First-principles data

MACE-MPA-0 (machine-learned potential) gives PbGeTe4 [I422] a min. optical phonon freq. at Γ (imag. as negative) of -98.73 1/cm.

LDA predicts that IrSF [No. 156] has a min. optical phonon freq. at Γ (imag. as negative) of 252.1 1/cm.

r2SCAN predicts that ZnNbF₆ [No. 149] ((0001) biaxial strain, ε_∥ = +2.4%, ε_⊥ = 0) has a min. optical phonon freq. at Γ (imag. as negative) of 78.05 1/cm.

CHGNet 0.3.0 (machine-learned potential) gives Pt₈NiPd [No. 83] (-1.6% (001) biaxial strain) a min. optical phonon freq. at Γ (imag. as negative) of 58.21 1/cm.

r2SCAN gives TaIr₂Cu [No. 139] ((001) biaxial strain, ε_∥ = +1.6%, ε_⊥ = 0) a min. optical phonon freq. at Γ (imag. as negative) of 123.0 1/cm.

PBEsol predicts that Y3RuAu2 [P4/mmm] has a min. optical phonon freq. at Γ (imag. as negative) of 49.48 1/cm, an e-ph resistivity at 300 K (I ∥ ab) of 19.48 μΩ cm, a c-axis ρ_e-ph at 300 K of 17.26 μΩ cm, a total EPC strength λ of 0.348 and an electronic mean free path at T = 300 K of 7.460 nm.

PBEsol gives CuNb₂Sb₃ [No. 115] (uniaxial strain ε = -0.75% along [001]) a min. optical phonon freq. at Γ (imag. as negative) of 92.21 1/cm.

PET-OMat-S (machine-learned potential) predicts that YScIn2N4 [P4/mmm] has a min. optical phonon freq. at Γ (imag. as negative) of -111.3 1/cm.

HSE06 predicts that K₆Cd₃O [No. 12] has a min. optical phonon freq. at Γ (imag. as negative) of 13.78 1/cm.

SevenNet-0 (machine-learned potential) predicts that MgCu4P2 [P42/mnm] (-2.4% biaxial strain in the (001) plane) has a min. optical phonon freq. at Γ (imag. as negative) of 68.84 1/cm.

PBEsol predicts that ZrNbW₂Ge₂ [No. 99] has a min. optical phonon freq. at Γ (imag. as negative) of 102.2 1/cm.

PBEsol predicts that VW₂MoSi₈ [No. 123] has a min. optical phonon freq. at Γ (imag. as negative) of 91.69 1/cm, an e-ph resistivity at 300 K (I ∥ ab) of 18.86 μΩ cm, a c-axis ρ_e-ph at 300 K of 48.71 μΩ cm, a total EPC strength λ of 0.164 and an electronic mean free path at T = 300 K of 14.69 nm.

LDA gives rock-salt MgSe [Fm-3m] (-4.5% uniaxial strain along [111]) a min. optical phonon freq. at Γ (imag. as negative) of 205.3 1/cm, a one-third of the trace of the high-frequency dielectric tensor of 6.758, an orientationally averaged refractive index in the long-wavelength limit of 2.600 and an optical birefringence (extraordinary minus ordinary) of -0.011. In the lab, unstrained MgSe (rock salt, Fm-3m) shows a refractive index of 2.44 (at 589 nm). In the lab, unstrained MgSe (rock-salt, Fm-3m) shows an electronic permittivity of 5.95.

HSE06 predicts that CaPtZnAl₂ [No. 107] has a min. optical phonon freq. at Γ (imag. as negative) of 96.08 1/cm.

r2SCAN predicts that ordered MgS₀.₄Se₀.₄Te₀.₂ [No. 160] has a min. optical phonon freq. at Γ (imag. as negative) of 33.42 1/cm.

PET-MAD-S 1.6+D3(BJ) (machine-learned potential) predicts that ordered In₀.₆Al₀.₄As₀.₂Sb₀.₈ [No. 160] (pressurized to 2 GPa) has a min. optical phonon freq. at Γ (imag. as negative) of 23.17 1/cm.

r2SCAN gives La₂Pd₂GeAs [No. 187] (pressurized to 4 GPa) a min. optical phonon freq. at Γ (imag. as negative) of 40.39 1/cm.

MACE-MPA-0 (machine-learned potential) gives BaLaCuS₄ [No. 107] a min. optical phonon freq. at Γ (imag. as negative) of 65.29 1/cm.

PET-OMat-S (machine-learned potential) gives Zr₂Ir₃Cd₂ [No. 166] a min. optical phonon freq. at Γ (imag. as negative) of 64.60 1/cm.

PET-MAD-S 1.6+D3(BJ) (machine-learned potential) gives Cs₂ScLuS₄ [No. 164] a min. optical phonon freq. at Γ (imag. as negative) of 41.35 1/cm.

PET-OMat-S+D3(BJ) (machine-learned potential) predicts that BeMgSn₂As₄ [No. 121] has a min. optical phonon freq. at Γ (imag. as negative) of 68.27 1/cm.

MACE-MPA-0 (machine-learned potential) gives AgSbO2 [C2/c] (remark: doubtful: it relaxed to a cell whose proportions differ from the given one's by over 8%) a min. optical phonon freq. at Γ (imag. as negative) of 58.04 1/cm.

PBEsol predicts that ordered Cs₀.₂Rb₀.₄K₀.₄H [No. 12] has a min. optical phonon freq. at Γ (imag. as negative) of 46.05 1/cm.

PBEsol predicts that aluminum(III) oxide (Al₂O₃) [No. 62] has a min. optical phonon freq. at Γ (imag. as negative) of -31.60 1/cm, a one-third of the trace of the high-frequency dielectric tensor of 2.939 and an orientationally averaged refractive index in the long-wavelength limit of 1.714. Experiment gives Al2O3 (R-3c) an electronic permittivity of 3.1 (single crystal, 300 K). Experiment gives Al2O3 (sapphire, R-3c) a refractive index of 1.755 (at 1000 nm).

HSE06 predicts that PdZnAgCu [No. 99] (remark: doubtful: it relaxed to a cell whose proportions differ from the given one's by over 8%) has a min. optical phonon freq. at Γ (imag. as negative) of 122.1 1/cm.

HISS gives ScCo2Sn [Fm-3m] (remark: doubtful) a min. optical phonon freq. at Γ (imag. as negative) of 160.0 1/cm.

PET-MAD-S 1.6 (machine-learned potential) predicts that TaRu₃In₂ [No. 123] has a min. optical phonon freq. at Γ (imag. as negative) of 79.05 1/cm.

PBEsol gives bismuth oxytelluride (Bi₂O₂Te) [No. 139] (+1.6% (001) biaxial strain) a min. optical phonon freq. at Γ (imag. as negative) of 36.61 1/cm.

PET-OMat-S (machine-learned potential) predicts that WAlO₄ [No. 65] (uniaxial strain ε = -1.5% along [001]) (remark: doubtful: it relaxed to a cell whose proportions differ from the given one's by over 8%) has a min. optical phonon freq. at Γ (imag. as negative) of 149.7 1/cm.

r2SCAN predicts that ordered CaS₀.₅Te₀.₅ [No. 160] has a min. optical phonon freq. at Γ (imag. as negative) of 111.9 1/cm, a lattice thermal conductivity (κ_xx + κ_yy + κ_zz)/3 at 300 K of 3.567 W/(m·K), a lattice thermal conductivity perpendicular to the c axis at 300 K of 3.925 W/(m·K), a lattice contribution to the c-axis thermal conductivity at 300 K of 2.852 W/(m·K) and a lattice thermal conductivity (κ_xx + κ_yy + κ_zz)/3 at 300 K with one isotope per element of 3.653 W/(m·K).

PET-OMAD-S (machine-learned potential) gives ordered In₀.₅Ga₀.₅P₀.₅As₀.₅ [No. 156] (+1.6% (101̄0) biaxial strain) a min. optical phonon freq. at Γ (imag. as negative) of 32.30 1/cm.

r²SCAN+rVV10 gives ordered TiMoS₀.₅Se₃.₅ [No. 156] a min. optical phonon freq. at Γ (imag. as negative) of 15.14 1/cm.